Calculated properties

PET-OMAD-S (machine-learned potential) gives the (101̄0) surface of Ca₂MgAg₃ intermetallic (No. 164) (8.7 Å thick film) a surface energy σ of 0.74 J m-2.
PBEsol predicts that the (010) surface of Mg2ZnSi (Amm2) (11.7 Å film) has a surface energy σ of 0.96 J m-2.
HSE06 predicts that the (101̄0) surface of IrAl₆Si₂ (iridium aluminum silicide) (No. 189) (5.8 Å thick film) (remark: doubtful: it includes the strain energy of another functional's geometry) has a surface energy σ of 0.99 J m-2.
PBEsol gives the (100) surface of Sc₂Pt₂Ga intermetallic (No. 71) (4.2 Å thick film) a surface energy σ of 1.63 J m-2.
PBEsol predicts that the (110) surface of TiAgCuAl (P4mm) (6.0 Å film) has a surface energy σ of 1.66 J m-2.
PET-OMat-S (machine-learned potential) gives the (100) surface of Co6Pd (I4/mmm) (5.1 Å film) (remark: doubtful: the cells may differ in a second way, such as a distortion that only some of them made, so their differences needn't come from the stated change) a surface energy σ of 2.19 J m-2.
MACE-MPA-0 (machine-learned potential) gives the (100) surface of Rh3GeBi2 (Cmc21) (11.6 Å film) a surface energy σ of 0.50 J m-2.
PET-OMat-S (machine-learned potential) gives the (110) surface of TiTa₂Se₄ (titanium tantalum selenide) (No. 12) (13.1 Å thick film) a surface energy σ of 0.88 J m-2.
PBEsol+U predicts that the (100) surface of Mg₂CdZn₂S₅ (magnesium cadmium zinc sulfide) (No. 119) (7.8 Å thick film) (remark: doubtful: it includes the strain energy of another functional's geometry) has a surface energy σ of 0.53 J m-2.
r2SCAN gives the (100) surface of Ca₂Pt₂In intermetallic (No. 15) (14.5 Å thick film) a surface energy σ of 1.08 J m-2.
vdW-DF3-opt2 predicts that the (101) surface of BaCaGa intermetallic (No. 129) (8.6 Å thick film) (remark: doubtful: it includes the strain energy of another functional's geometry) has a surface energy σ of 0.58 J m-2.
PBEsol predicts that the (100) surface of Ga₂AlP₃ (gallium aluminum phosphide) (No. 5) (17.3 Å thick film) has a surface energy σ of 0.97 J m-2.
PBEsol predicts that the (110) surface of KNa₂P (potassium sodium phosphide) (No. 225) (12.7 Å thick film) has a surface energy σ of 0.44 J m-2.
HSE03 gives the (001) surface of Ca₂ScO₃ (calcium scandium oxide) (No. 71) (14.8 Å thick film) (remark: doubtful: it includes the strain energy of another functional's geometry) a surface energy σ of 0.52 J m-2.
EAM (force field) predicts that the (112̄0) surface of NiCu₄Al₂ intermetallic (No. 160) (4.0 Å thick film) has a surface energy σ of 1.63 J m-2.
HSE06 predicts that the (112̄0) surface of LaPd₂Ga intermetallic (No. 166) (6.6 Å thick film) (remark: doubtful: it includes the strain energy of another functional's geometry) has a surface energy σ of 1.13 J m-2.
HSEsol gives the (112̄0) surface of YZrB₄ (yttrium zirconium boride) (No. 191) (8.0 Å thick film) (remark: doubtful: it includes the strain energy of another functional's geometry) a surface energy σ of 3.25 J m-2.
mBEEF predicts that the (010) surface of HfTiNiSi3 (Amm2) (5.6 Å film) (remark: doubtful: it includes the strain energy of another functional's geometry) has a surface energy σ of 1.91 J m-2.
r2SCAN gives the (111) surface of SrTl3 (Pm-3m) (16.9 Å film) a surface energy σ of 0.43 J m-2.
HSEsol gives the (110) surface of MgCu₅ intermetallic (No. 12) (10.0 Å thick film) (remark: doubtful: it includes the strain energy of another functional's geometry) a surface energy σ of 1.57 J m-2.
HSE06 gives a SrSiAs₂(110) slab (No. 122) (7.5 Å thick film) a surface energy σ of 0.53 J m-2.
MACE-MPA-0 (machine-learned potential) predicts that the (101̄1) surface of Mg₈Ag₆Sn intermetallic (No. 148) (12.8 Å thick film) has a surface energy σ of 0.79 J m-2.
HSE06 predicts that the (010) surface of Ga4AlAsSb4 (Cm) (4.3 Å film) has a surface energy σ of 0.44 J m-2.
HSE06 gives the (100) surface of MgZn2Al2 (I4/mmm) (9.7 Å film) (remark: doubtful: it includes the strain energy of another functional's geometry) a surface energy σ of 1.05 J m-2.
MS0 gives the (100) surface of K₂LiScCl₆ (potassium lithium scandium chloride) (No. 87) (13.8 Å thick film) (remark: doubtful: it includes the strain energy of another functional's geometry) a surface energy σ of 0.29 J m-2.
MACE-MPA-0 (machine-learned potential) gives the (110) surface of TiRuFeAl intermetallic (No. 216) (4.2 Å thick film) a surface energy σ of 2.09 J m-2.
PBEsol gives the (100) surface of Pt₂Al intermetallic (No. 62) (8.1 Å thick film) a surface energy σ of 2.12 J m-2.
LDA+U+SOC gives the (0001) surface of PuCl₃ (plutonium chloride) (No. 176) (10.4 Å thick film) (remark: doubtful: it includes the strain energy of another functional's geometry) a surface energy σ of 0.55 J m-2.
LDA gives the (110) surface of V₂MoCr intermetallic (No. 123) (8.4 Å thick film) (remark: doubtful: it includes the strain energy of another functional's geometry) a surface energy σ of 3.13 J m-2.
PET-OMat-S (machine-learned potential) predicts that the (110) surface of CoPt2Cu (P4/mmm) (3.8 Å film) has a surface energy σ of 1.99 J m-2.
optB86b-vdW predicts that an orthorhombic CrB(100) slab (8.7 Å thick film) (remark: doubtful: it includes the strain energy of another functional's geometry) has a surface energy σ of 4.54 J m-2.
r2SCAN gives the (101̄0) surface of IrRh₂NiAl₄ intermetallic (No. 166) (6.0 Å thick film) a surface energy σ of 2.15 J m-2.